{"formula": "Sr2Ca2Al6O13", "sg": "Fmm2", "xc": "PBEsol", "mean Sr–neighbor distance (4 nearest neighbors) [Å]": 2.408}